At the DFT-PBE level, the (10-10) surface of Mg3Cd3S3Te2Se (space group P31m) (19.5 Å film) shows an ionization potential (IP) of 5.87 eV. At the DFT-PBEsol level, a neutral Ga vacancy (site 2 of 2) in defect chalcopyrite ZnGa2S4 (space group I-4) (35-atom cell) shows a total magnetic moment per cell of 3 μB and a largest local magnetic moment (spin contribution) of 0.324 μB. At the DFT-PBE level, GeW(001) surface (space group P2$_{1}$3) (t$_{film}$ = 7.5 Å) shows a calculated band gap of 0.00 eV. When Si3N4 (phase not stated) is measured, the mean surface energy is 1.8 J/m² (clean powder). According to DFT-PBE, beta-trisilicon tetranitride(0001) surface (t$_{film}$ = 7.3 Å) (remark: doubtful: it includes the strain energy of another functional's geometry) has a surface energy per unit area of 2.68 J/m². At the DFT-PBEsol level, AuInGa (space group F-43m) (remark: doubtful) shows a N(E) within ~0.4 eV of E$_{F}$ of 0.301 states/eV per atom. At the PET-OMat-S (machine-learned potential) level, the (100) surface of W3Ge2Si4 (space group Fmm2) (4.6 Å film) shows a surface energy per unit area of 1.77 J/m². At the SevenNet-0+D3(BJ) (machine-learned potential) level, BiS$_{3}$Sb$_{3}$Te$_{3}$ (space group Cm) shows an atomic volume of 27.9 Å^3/atom. At the DFT-PBE level, $\mathrm{Ti_{Hf}}$ (3-fold site) in C$_{5}$Hf$_{8}$ (space group R$\bar{3}$m) (substitution level 1/16) shows an energy of substitution of 0.11 eV. At the DFT-PBEsol level, As$_{4}$Bi$_{3}$Ga$_{4}$In$_{4}$Sb (space group R3m) shows a bulk modulus of 49 GPa. At the DFT-PBEsol level, a (110) thin film of indium monophosphide (InP) (around 8 Å in thickness) shows a calculated band gap of 1.27 eV. At the DFT-PBEsol level, neutral $\mathrm{V_{C}}$ (next to 3 Ti and 3 W) in C$_{4}$Ti$_{3}$W (space group R$\bar{3}$m) (32 atoms per supercell, pure elements as reference) shows a formation energy E$_{f}$ of 0.11 eV. At the DFT-PBEsol level, AsK$_{4}$PZn (space group R3m) shows an atomic volume of 34.1 Å^3/atom. According to HSE06@PBE, Bi2Sb2Se3Te3 (space group Cm) has a calculated band gap of 1.10 eV. At the DFT (r2SCAN) level, $\mathrm{P_{N}}$ (site 2 of 3) in HfN$_{3}$NbTi (space group C2) (substitution level 1/15) shows an energy of substitution of 3.40 eV. According to AM05, ordered InTe$_{0.5}$Se$_{0.5}$(110) surface (space group P4/mmm) (t$_{film}$ = 9.2 Å) (remark: doubtful: it includes the strain energy of another functional's geometry) has a surface energy per unit area of 0.22 J/m². According to PET-OMAD-S (machine-learned potential), $\mathrm{C_{Ge}}$ (next to 2 Ge and 2 Si) in ordered Si$_{0.5}$Ge$_{0.5}$ (space group I$\bar{4}$m2) (-0.8% biaxial strain in the (001) plane, 1/15 doping) has an energy of substitution of 1.34 eV.